Simulation summary

According to HSE, tantalum carbosulfide (Ta2CS2) (space group P-3c1) has a calculated band gap of 0.00 eV.

At the RPBE level, the (111) facet of cubic magnesium stannide shows a RPBE-calculated hydrogen adsorption energy ΔE_H* of 0.83 eV, a RPBE-calculated sulfur adsorption energy ΔE_S* of -0.58 eV and a hydrogen adsorption energy minus sulfur adsorption energy calculated with the RPBE functional of 1.41 eV.